Compound  Symmetry  Case  Method  Remark  Work function [eV]  measured
VOBr  -  Cl substituting for O in a sheet, 25% Cl  PBE  doubtful  4.89  -
Li2MgSnGe2(11-20) surface  R3m  film 9.0 angstroms in thickness  PBE  doubtful  3.87  -
W3Re  Immm  (010) surface, 8.9 Å film  r2SCAN  -  4.96  -
Fe2PtCo(110) surface  Pmmm  film 4.2 angstroms in thickness  rSCAN  -  4.91  -
YSc2N3(10-10) surface  P-3m1  film 5.6 angstroms in thickness  PBE  -  3.72  -
Mo2Fe  -  slab cut parallel to the (001) plane, film thickness ~13 Å, {110}-oriented with respect to the parent cubic axes, Re in place of the outermost Mo  PBE  -  5.26  -
TiPtSi2(100) surface  Pmn2_1  film 8.1 angstroms in thickness  r2SCAN  -  4.44  -
MnNi3  -  slab cut parallel to the (111) plane, thickness ~8 Å, Pd replacing the outermost Ni atoms  PBE  -  5.05  -
InS  -  P_{S} center in a sheet, x_P = 25%  PBEsol  doubtful  5.57  -
D019 MoCo3  P63/mmc  (0001) surface, 8.2 Å film  LDA  -  5.13  -
ZrTiSi2  Pmn21  (100) surface, 5.5 Å film  PBE  -  3.96  -
TiVGe4(110) surface  F222  film 4.3 angstroms in thickness  PBE  -  4.47  -
CrCo2(101) surface  I4/mmm  film 9.5 angstroms in thickness  PBEsol  doubtful  4.68  -
GdN(001) surface  Fm-3m  film 10.0 angstroms in thickness  PBE  -  2.64  -
Ti2N  I41/amd  (001) surface, 6.5 Å film  LDA  -  3.81  -
TaMo  -  slab cut parallel to the (010) plane, film thickness ~9 Å, {110}-oriented with respect to the parent cubic axes, Ti in place of the outermost Ta  PBEsol  -  4.52  -
MnFeCo  Fmm2  (100) surface, 6.8 Å film  PBEsol  -  4.07  -
In3GaBi4(001) surface  I-42m  film 9.8 angstroms in thickness  optB88-vdW  doubtful  4.39  -
CuZr2  I4/mmm  (110) surface, 9.0 Å film  MS2  -  3.92  -
MoReS2Te2  Cm  isolated sheet, 1-layer  r²SCAN+rVV10  doubtful  4.15  -
orthorhombic PtSi(001) surface  -  film 12.0 angstroms in thickness  r2SCAN  -  4.83  PtSi (Pnma): work function 5.4 eV (approximate mid-value of reported values)
Ni(001) surface  -  film 5.2 angstroms in thickness  PBEsol  -  5.03  work function 5.22 eV ((001) face)
Cu(001) surface  -  film 9.1 angstroms in thickness  PBEsol+D3(BJ)  -  4.28  work function 4.59 eV (fcc, single crystal, (001) face)
NbP(110) surface  I4_1md  film 8.2 angstroms in thickness  PBEsol  -  4.00  -